Calculated properties

(001)-oriented PrCr2Si2C surface (P4/mmm), alternate slab termination / PBEsol / γ_surf 1.8 J/m^2
(0001)-oriented KCoMn2O6 surface (P-31m) / r2SCAN+U / γ_surf 0.4 J/m^2
(10-11)-oriented CsK8Br surface (R3m) / r2SCAN+rVV10 / γ_surf 0.1 J/m^2
(101)-oriented TiTaO3N surface (P2_12_12_1) / r2SCAN / γ_surf 1.3 J/m^2
(010)-oriented Ag2NOF7 surface (P1) / r2SCAN+rVV10 / γ_surf 0.2 J/m^2
ZnSb2 (I41/amd), (001) surface / r2SCAN / γ_surf 0.4 J/m^2
(0001)-oriented Li3YAs2 surface (P-3m1) / r2SCAN (remark: may be polar) / γ_surf 0.9 J/m^2
KTlRe2O8 (P21), (100) surface / r2SCAN / γ_surf 0.1 J/m^2
Fe7Co2 (P-3m1), (11-20) surface / r2SCAN / γ_surf 2.6 J/m^2
In3GaS4 (Pm), (100) surface / r2SCAN+rVV10 / γ_surf 0.6 J/m^2
CuTeSeI (P21/c), (001) surface / r2SCAN+rVV10 / γ_surf 0.1 J/m^2
(201)-oriented SrZn2Sb2 surface (Pnma) / r2SCAN+rVV10 (remark: may be polar) / γ_surf 0.6 J/m^2